Computed values

Within r²SCAN+rVV10, polar orthorhombic ZrO₂ (space group Pca2_1) with 3.12% of the cations replaced by Gd and 3.12% by Ta (stress-free, one quasi-random Zr30GdTaO64 cell) is found to have a mean static permittivity (at fixed strain) of 25.3, a static permittivity along the long axis a (at fixed strain) of 21.6, a static permittivity along b (at fixed strain) of 27.3 and a static permittivity along the polar axis c (at fixed strain) of 27.1.
A Zn atom (bonded to 4 O; 3.85 Å from the defect) at interstitial H (charge +1; as a hydroxyl; nearest metals Zn at 2.3 Å, Zn at 2.4 Å, Zn at 2.5 Å, Zn at 2.6 Å and In at 2.7 Å) in amorphous In-Ga-Zn-O (In:Ga:Zn = 1:1:4) was studied in r2SCAN (remark: such values missed their lab check; a learned potential made the glass), where its quadrupole coupling C_Q of ⁶⁷Zn equals -20.7 MHz and its field-gradient asymmetry η equals 0.49.
The reaction O-H* + SiMe3(OMe) → O-SiMe3* + MeOH (SiMe3(OMe) = methoxytrimethylsilane) on amorphous HfO2 with 6.7 OH per nm² (1.19 nm² cell, gas at 10 Pa) was studied in transition-state theory on HSE06-D3(BJ)//r²SCAN+rVV10 (remark: not checked against measurements; one patch of a glass that a learned potential made), where its Arrhenius activation energy of desorption of the gaseous product (250 °C) equals 0.55 eV and its log10 of the rate constant of desorption of the gaseous product in s⁻¹ (250 °C) equals 12.9.
AlCl3 adsorbed on fluorinated MgO(111), with 13.1 bridging F per nm² (coverage 1.09 per nm², intact) was studied in r²SCAN+rVV10 (remark: not checked against measurements), where its adsorption energy (against half a free Al2Cl6 molecule) equals 0.10 eV.
Within r²SCAN-D4/SMD//B3LYP-D4 with 12 explicit outer waters, the aqueous equilibrium [Ce(NH2OH)(H2O)7]³⁺ ⇌ [Ce(NH2O)(H2O)6]²⁺ + H2O + H⁺ (ligand, in any protonation state: hydroxylamine) (remark: the same calculation in ωB97M-V/SMD missed its lab check; the method's mean absolute error on like measurements is 2.6 log units; Ce's f orbital was held fixed, which can move it by several kJ/mol) is found to have a pKa at 25 °C of 4.8.
Within r²SCAN ΔSCF on r²SCAN+rVV10 geometries, a surface Ru atom (bonded to 9 Ru, and to N of the adsorbate; 1.1 Å below the adsorbate-free surface's top heavy atom; one of 2 alike) beside intact adsorbed Mo(NMe2)4 on (0001) face of ruthenium with 25% of its hcp hollows filled by oxygen in a 2×2 superstructure (coverage 0.99 per nm²) (remark: its lab check passed, but had no case like this; partly dissociated, with a bond stretched by over 18%) is found to have a core-level Ru 3d5/2 binding energy (from the Fermi level, calibrated to one measured line) of 279.67 eV, a core-level Ru 3d5/2 binding-energy shift (relative to the substrate's own line) of -0.32 eV, an initial-state part of the Ru 3d5/2 shift (relative to the substrate's own line) of -0.28 eV and a final-state (screening) part of the Ru 3d5/2 shift (relative to the substrate's own line) of -0.04 eV.
An O atom (bonded to 2 Ga and 1 Zn; to 2 Ga and 2 Zn without the defect; 3.21 Å from the defect) at an O vacancy (charge +2; the missing O was bonded to 1 In, 2 Ga and 1 Zn; nearest metals Ga at 1.9 Å, Ga at 2.2 Å, Zn at 2.3 Å, In at 2.7 Å and Ga at 3.0 Å) in amorphous In-Ga-Zn-O (In:Ga:Zn = 2:3:1) was studied in r2SCAN (remark: not checked against measurements; a learned potential made the glass; without the cell's charged background, about 0.2 eV higher per unit of positive charge; with the core hole its sign may differ), where its initial-state O 1s binding-energy shift (relative to its element's mean in the defect-free film) equals 0.46 eV and its initial-state O 1s binding-energy shift (relative to the same atom without the defect) equals -0.26 eV.
Within LAK on r²SCAN geometries, a Ga atom (bonded to 4 O; 3.61 Å from the defect) at interstitial H (charge -1; as H on metal; nearest metals Ga at 1.7 Å, In at 2.3 Å, Ga at 2.5 Å, Ga at 2.6 Å and Zn at 3.1 Å) in a-InGaZnO₄ obtained at a quenching rate of 270 K ps⁻¹ (remark: such values missed their lab check; a learned potential made the glass; usually not the lowest form at this charge) is found to have a quadrupole coupling C_Q of ⁷¹Ga of 10.5 MHz.
Within LDA on r²SCAN+rVV10 geometries, a free film of rock salt (Fm-3m) AlN (bare, from bulk and surface energies alone) (remark: the same calculation in r2SCAN+rVV10 missed its lab check; rough under about 2 nm) is found to have a thickness below which it is more stable than the wurtzite (P63mc) phase (at that phase's density) of 1.0 nm.
Within harmonic transition-state theory on RPBE//rev-vdW-DF2, the surface reaction SiHOCH₃_ads → CH₃O_ads + SiH_ads on TaSi₂(101̄2), Si termination is found to have a log10 of the backward rate constant in s⁻¹ (300 °C, per site at unit coverages) of 8.8.
Within rev-vdW-DF2, AlCl on the (211) surface of rhodium is found to have a zero-point energy change on adsorption of 0.04 eV, a net Bader charge on the adsorbate of 1.13 e, a work function change on adsorption (one adsorbate per 1.07 nm²) of 0.42 eV and a highest harmonic wavenumber of the adsorbate of 519 cm-1.
The etch step *OH + *OH → *O + H2O(g) (H2O forming from OH and a neighbouring OH; once the site has reacted with 2 HBr) on bare α-Al2O3(0001) (1.37 nm² cell) was studied in r²SCAN+rVV10 (remark: the initial surface may have a lower form), where its zero-point correction to the activation barrier equals -0.05 eV and its zero-point correction to the reaction energy (to the separated products) equals -0.15 eV.
An O atom (bonded to 3 In and 1 Zn; 3.43 Å from the defect) at interstitial H (charge +1; as a hydroxyl; nearest metals In at 2.5 Å, In at 2.6 Å, In at 2.8 Å, Ga at 3.1 Å and In at 3.1 Å) in amorphous In-Ga-Zn-O (In:Ga:Zn = 4:1:1) was studied in r2SCAN (remark: not checked against measurements; a learned potential made the glass; without the cell's charged background, about 0.2 eV higher per unit of positive charge; with the core hole its sign may differ), where its initial-state O 1s binding-energy shift (relative to its element's mean in the defect-free film) equals 0.06 eV and its initial-state O 1s binding-energy shift (relative to the same atom without the defect) equals 0.14 eV.
Within ωB97M-V//ωB97X-D3(BJ), gaseous HfCl2(OiPr) (name: dichloro(isopropoxo)hafnium) (remark: not checked against measurements) is found to have a vertical ionization energy of 7.26 eV, an adiabatic ionization energy of 6.96 eV, a vertical electron affinity of 0.88 eV, an adiabatic electron affinity of 0.94 eV and an anion vertical detachment energy of 1.04 eV.
Within r²SCAN+rVV10, a surface Mo atom (bonded to 10 Mo, and to Ti of the adsorbate; level with the adsorbate-free surface's top heavy atom) beside the adsorbed product of the step TiCl3* → TiCl2* + Cl* (earlier: TiCl4 dissociates at its bond to Cl) on uncovered (110) face of molybdenum (coverage 0.89 per nm²) (remark: the product may have lower forms) is found to have a shortest bond length Mo-Mo of 2.62 Å, a longest bond length Mo-Mo of 3.19 Å and a bond length Mo-Ti (to the adsorbate) of 2.53 Å.
The reaction [C6H5S]* + Mo(CO)6 → [C6H5S]Mo(CO)5* + CO at a full inhibitor layer of benzenethiol (bound by PhSH + NH2* → C6H5S* + NH3; 3.4 per nm²) on a-Si₃N₄ surface bearing 4.3 NH₂ groups and 4.3 NH groups per nm² (1.16 nm² cell) was studied in HSE06-D3(BJ)//r²SCAN+rVV10 (remark: not checked against measurements; an unconfirmed saddle; its edge-sharing tetrahedra may be unusually reactive; one patch of a glass that a learned potential made; the slab has a lower form), where its transition-state energy (relative to the separated reactants) equals 2.36 eV and its activation barrier (from the adsorbed state) equals 2.87 eV.
niobium gallium carbide MAX phase (r2SCAN structure) was studied in HSE06, where its mean Fermi velocity equals 6.61 ×10⁵ m/s.
Within PBEsol, the fcc Cu(111) / 3 S atoms per nm² / fcc Cu(111) junction (listed from the bottom up, close-packed rows parallel, the two leads twinned) (remark: the same calculation in r2SCAN missed its lab check; an idealized interface) is found to have a work of separation (at the weakest cut) of 2.62 J/m².
Selenium-site bromine in γ-indium monoselenide in R3m (on the 3a site with 3 In neighbours at a mean 2.65 Å) was studied in r²SCAN+rVV10, where its Bader charge of the Br atom (defect charge +1) equals -0.56 e.
layered hexagonal (held flat) GaN with Gd on 8.33% of the cation sites (clamped to the wurtzite phase's (0001) plane at -2% biaxial strain, one quasi-random Ga44Gd4N48 cell) was studied in HSE06 on r²SCAN+rVV10 geometries (remark: not checked against measurements), where its energy relative to the wurtzite film equals 575.9 meV per formula unit.
Within RPBE on rescaled r²SCAN geometries, a freestanding 1.17 nm thick membrane with (110) surface orientation, made of niobium in Im3̄m (5 atomic layers, 300 K, current along [001]) (remark: not checked against measurements) is found to have a ballistic conductance per width (Fermi level shifted by -0.2 eV) of 27.8 G₀/nm, a ballistic conductance per width (Fermi level shifted by -0.1 eV) of 25.8 G₀/nm, a ballistic conductance per width (Fermi level shifted by +0.1 eV) of 23.9 G₀/nm and a ballistic conductance per width (Fermi level shifted by +0.2 eV) of 22.8 G₀/nm.
the potassium–iron neutral-atom pair in isolation (lowest electronic state found, relative to the separate atoms) was studied in scalar-relativistic Hartree-Fock (remark: not checked against measurements), where its interaction energy (0.5 Å apart) equals 957.1 eV, its interaction energy (0.6 Å apart) equals 536.9 eV, its interaction energy (0.7 Å apart) equals 295.6 eV, its interaction energy (0.8 Å apart) equals 174.5 eV, its interaction energy (0.9 Å apart) equals 111.4 eV and its interaction energy (1 Å apart) equals 74.95 eV.
Within transition-state theory on r²SCAN+rVV10, one Kr atom in amorphous SiBCN with 8% H (modelled as Si28B24N54C8H10) (at one cell's bottleneck, in a ring of 4 Si, 3 B and 7 N atoms, centred 1.6 Å from the nearest atom of the undisturbed glass, closest contact Kr to B 2.17 Å) (remark: not checked against measurements; the glass is a bond-switching model; may hold only below about 10^5 Pa; uncertain by an order of magnitude or more; a real film may be far more permeable) is found to have a log10 of the permeability in mol/(m s Pa) (that cell's, dilute gas, 25 °C) of -112.2.
Within HSE06 on r²SCAN geometries, an H atom (neighbours Zn at 1.61 Å (which has 2 O), Ga at 1.96 Å (5 O); nearest O at 2.52 and 2.57 Å) at an O vacancy holding two H (charge 0; as two H on metals; the missing O was bonded to 1 Ga and 3 Zn; nearest metals Zn at 1.7 Å, Zn at 1.9 Å, Zn at 1.9 Å, Ga at 2.4 Å and In at 3.5 Å) in amorphous In-Ga-Zn-O (In:Ga:Zn = 1:2:1) (remark: such values missed their lab check, which had only other elements; a learned potential made the glass; includes a lasting rearrangement of the glass) is found to have a quadrupole coupling C_Q of ²H of 0.061 MHz and a field-gradient asymmetry η of 0.20.
Within r²SCAN+rVV10, polar orthorhombic (Pca21) HfO2 with In on 6.25% of the cation sites and compensating vacancies on 1.56% of the O sites ((001) film at -2% biaxial strain, one quasi-random Hf30In2O63 cell) is found to have an effective coordination number of In of 6.1, a mean bond length of In of 2.155 Å, an effective coordination number of Hf of 6.7, a mean bond length of Hf of 2.113 Å, an effective coordination number of O of 3.4 and a mean bond length of O of 2.114 Å.
Within transition-state theory with Eckart tunneling on ωB97M-V//ωB97X-D3(BJ), the gas-phase silylation Hf(N(CH3)2)4 + SiH4 → Hf(N(CH3)2)3(SiH3) + HN(CH3)2 (remark: not checked against measurements) is found to have a log10 of the reaction probability per collision (100 °C, high-pressure limit) of -19.4, a log10 of the reaction probability per collision (200 °C, high-pressure limit) of -16.1, a log10 of the reaction probability per collision (300 °C, high-pressure limit) of -13.9 and a log10 of the reaction probability per collision (400 °C, high-pressure limit) of -12.3.
Within transition-state theory on HSE06-D3(BJ)//r²SCAN+rVV10 with a ωB97M-V cluster correction, the etch step (*Ge)2(*GeH)GeH + H2(g) → (*Ge)(*GeH)GeH2 + *GeH (H2 breaking the Ge-Ge back bond) on Ge(100)-2×1 with the dangling bond of every dimer atom saturated by one H (1.28 nm² cell) (remark: r2SCAN+rVV10 missed its lab check on barriers) is found to have a log10 of the rate of crossing the barrier in s⁻¹ (from the gas at 1 Torr, per free site, 25 °C) of -42.7, a log10 of the rate of crossing the barrier in s⁻¹ (from the gas at 1 Torr, per free site, 250 °C) of -22.0 and a log10 of the rate of crossing the barrier in s⁻¹ (from the gas at 1 Torr, per free site, 600 °C) of -11.0.
Within LAK on r²SCAN geometries, 4H-SiC (P63mc) with Te on 0.781% of the Si sites (3.8×10²⁰ cm⁻³) (periodic array of neutral dopants, site beside 4 C (hexagonal), at the undoped r2SCAN lattice, site symmetry 3m, no spin-orbit coupling) (remark: not checked against measurements; another form is close in energy, and other methods may prefer it) is found to have a band velocity relative to the undoped band's (corrected for the array's band folding, conduction band, at the level that one electron per dopant would reach) of 0.93, a spectral weight kept by the unfolded band (conduction band, at the level that one electron per dopant would reach) of 89 %, a share of the band on Te (conduction band, at the level that one electron per dopant would reach) of 3.2 % and a share of the band on the replaced atom before doping (conduction band, at the level that one electron per dopant would reach) of 0.6 %.
the gas-phase dissociation ScCl2(SH) → ScCl2 + SH was studied in CCSD(T)//ωB97X-D3(BJ) (remark: not checked against measurements), where its bond dissociation energy at 0 K equals 4.24 eV.
Within DD-RSH-CAM, a copper interstitial in bromellite (beryllium oxide) (remark: a lower state may be missing; the carriers may be the host's own; this method missed its lab check on levels) is found to have a zero phonon line (electron capture at charge +2) of 7.19 eV, a relaxation energy (electron capture at charge +2) of 1.78 eV, a mean phonon energy (electron capture at charge +2) of 96 meV, a classical barrier to nonradiative capture (electron capture at charge +2) of 4.12 eV, an emission peak if radiative (electron capture at charge +2) of 5.41 eV and an emission width at 300 K (electron capture at charge +2) of 0.99 eV.
H₂O(ad) + Cl(ad) → HCl(ad) + OH(ad) on RhSi(011) (MnP prototype, Si termination, b < a < c) was studied in harmonic transition-state theory on r²SCAN+rVV10//rev-vdW-DF2 (remark: the same calculation in rev-vdW-DF2 missed its lab check on barriers), where its log10 of the backward rate constant in s⁻¹ (300 °C, per site at unit coverages) equals 11.8.
an amorphous Al₂O₃/bixbyite In₂O₃(001) heterostructure containing a near-interface Al_In center with extra H (1.1 Å into the bixbyite In2O3 from interface 1) was studied in r2SCAN (remark: one site in one model; shallow levels aren't counted), where its stable charge across the gap of bixbyite In2O3 equals 1 e.